DFT results

[r2SCAN with semicore states] amorphous In-Ga oxide (In:Ga = 2:1), O atom (bonded to 3 In at 2.02 to 2.12 Å), defect-free, quenched sample 7 (remark: such values missed their lab check; a learned potential made the glass): quadrupole coupling C_Q of ¹⁷O = 4.93 MHz
[LAK on r2SCAN geometries] amorphous In-Ga-Zn-O (In:Ga:Zn = 3:2:1), O atom (bonded to 1 In, 1 Ga and 1 Zn at 1.84 to 2.07 Å), defect-free, quenched sample 6 (remark: such values missed their lab check; a learned potential made the glass): quadrupole coupling C_Q of ¹⁷O = 3.55 MHz
[HSE06 on r2SCAN geometries] Ga-Zn-O in the amorphous phase (Ga:Zn at. ratio 1:1), O atom (bonded to 1 Ga and 2 Zn; 3.27 Å from the defect) at an O vacancy (charge +2; the missing O was bonded to 3 Ga; nearest metals Ga at 1.8 Å, Ga at 1.8 Å, Ga at 2.3 Å, Zn at 3.3 Å and Zn at 3.4 Å) (remark: such values missed their lab check; a learned potential made the glass; includes a lasting rearrangement of the glass): quadrupole coupling C_Q of ¹⁷O = 4.54 MHz
[HSE06 on r2SCAN geometries] In-Ga-O in the amorphous phase (In:Ga at. ratio 1:1), O atom (bonded to 2 In and 2 Ga; 3.25 Å from the defect) at interstitial H (charge +1; as a hydroxyl; nearest metals Ga at 2.3 Å, Ga at 2.5 Å, In at 2.7 Å, In at 2.8 Å and Ga at 3.3 Å) (remark: such values missed their lab check; a learned potential made the glass; includes a lasting rearrangement of the glass): quadrupole coupling C_Q of ¹⁷O = 2.51 MHz
[LAK on r2SCAN geometries] In-Zn-O in the amorphous phase (In:Zn at. ratio 1:2), O atom (bonded to 4 Zn at 1.92 to 1.99 Å), defect-free, quenched sample 5 (remark: such values missed their lab check; a learned potential made the glass): quadrupole coupling C_Q of ¹⁷O = -2.33 MHz
[DFT (r2SCAN)] Ga-Zn-O in the amorphous phase (Ga:Zn at. ratio 2:1), O atom (bonded to 3 Ga; 2.48 Å from the defect) at an O vacancy (charge 0; the missing O was bonded to 3 Ga; nearest metals Ga at 1.4 Å, Ga at 2.2 Å, Ga at 2.8 Å, Zn at 3.3 Å and Ga at 3.3 Å) (remark: such values missed their lab check; a learned potential made the glass): quadrupole coupling C_Q of ¹⁷O = 6.32 MHz, field-gradient asymmetry η = 0.25
[LAK on r2SCAN geometries] amorphous In-Zn oxide (In:Zn = 1:5), O atom (bonded to 2 In and 2 Zn; 3.01 Å from the defect) at an O vacancy holding one H (charge -1; as H on metal; the missing O was bonded to 2 In and 2 Zn; nearest metals Zn at 1.8 Å, In at 2.3 Å, In at 2.4 Å, Zn at 2.7 Å and Zn at 3.6 Å) (remark: such values missed their lab check; a learned potential made the glass; it may ionize in a larger cell; metals trap two of the electrons, and in HSE06 such forms are almost never as stable as charge +1; the sign means little, as η is near 1): quadrupole coupling C_Q of ¹⁷O = 2.10 MHz
[r2SCAN with semicore states] In-Ga-O in the amorphous phase (In:Ga at. ratio 1:2), O atom (bonded to 1 In and 2 Ga at 1.85 to 2.28 Å), defect-free, quenched sample 3 (remark: such values missed their lab check; a learned potential made the glass): quadrupole coupling C_Q of ¹⁷O = 3.02 MHz
[r2SCAN with semicore states] amorphous In-Zn oxide (In:Zn = 2:1), O atom (bonded to 1 In and 3 Zn at 1.90 to 2.18 Å), defect-free, quenched sample 4 (remark: such values missed their lab check; a learned potential made the glass): quadrupole coupling C_Q of ¹⁷O = 1.77 MHz
[HSE06 on r2SCAN geometries] In-Zn-O in the amorphous phase (In:Zn at. ratio 5:1), O atom (neighbours In at 2.09 Å (which has 5 O), In at 2.11 Å (6 O), In at 2.17 Å (6 O), In at 2.40 Å (7 O); 3.95 Å from the defect) at interstitial H (charge -1; as H on metal; nearest metals In at 1.8 Å, In at 1.9 Å, Zn at 2.2 Å, Zn at 3.5 Å and In at 3.5 Å) (remark: such values missed their lab check; a learned potential made the glass; usually not the lowest form at this charge): quadrupole coupling C_Q of ¹⁷O = 3.58 MHz, field-gradient asymmetry η = 0.48
[r2SCAN with semicore states] amorphous In-Ga-Zn-O (In:Ga:Zn = 5:1:6), O atom (bonded to 2 In and 2 Zn at 1.92 to 2.52 Å), defect-free, quenched sample 7 (remark: such values missed their lab check; a learned potential made the glass): quadrupole coupling C_Q of ¹⁷O = 3.58 MHz
[HSE06 on r2SCAN geometries] amorphous Ga-Zn oxide (Ga:Zn = 1:5), O atom (bonded to 1 Ga and 3 Zn; 2.98 Å from the defect) at interstitial H (charge +1; as a hydroxyl; nearest metals Zn at 2.3 Å, Zn at 2.3 Å, Zn at 2.5 Å, Zn at 2.6 Å and Zn at 2.6 Å) (remark: such values missed their lab check; a learned potential made the glass): quadrupole coupling C_Q of ¹⁷O = 2.95 MHz